Q: What does TPSS give for HfPtNiAl in F-43m, #216?
A: The mean density of states in a window of roughly ±0.2 eV centred on E_F is 0.622 states/eV per atom and the mean Fermi speed is 4.421 10⁵ m/s.

Task: estimate the OFR2 result for MgPt6Ga in P4/mmm, #123.
Answer: calculated electronic band gap 0.0 eV